Computed values

GeSi2C2 (space group R3m), (0001) plane strained biaxially by +1.6% by GFN1-xTB (tight binding) => N(E) within ~0.2 eV of EF 0.119 states/eV per atom
Ni3Ru7 (space group Amm2), (100) plane strained biaxially by +1.6% by DFT-PBEsol => N(E) within ~0.2 eV of EF 1.209 states/eV per atom
MoW7 (space group P-4m2) by DFT-PBE (remark: doubtful) => N(E) within ~0.2 eV of EF 0.392 states/eV per atom
FeB-type zirconium monosilicide by rSCAN => N(E) within ~0.2 eV of EF 0.240 states/eV per atom
PdCo2 (space group P-3m1) by DFT-PBEsol => N(E) within ~0.2 eV of EF 0.852 states/eV per atom, average vF 3.787 10⁵ m/s, spin polarization near the Fermi level -60.61 %, largest atomic spin magnetic moment 1.761 Bohr magnetons
SiTi (space group I-4m2) by DFT-PBE => N(E) within ~0.2 eV of EF 0.407 states/eV per atom, average vF 3.839 10⁵ m/s
tungsten triselenide (WSe3) (space group P4/nmm) by DFT-r2SCAN (remark: doubtful) => N(E) within ~0.2 eV of EF 0.288 states/eV per atom
CsCl-type cobalt aluminide, uniaxial [111] strain of +4.5%, laterally clamped by DFT-r2SCAN => N(E) within ~0.2 eV of EF 0.407 states/eV per atom, average vF 3.155 10⁵ m/s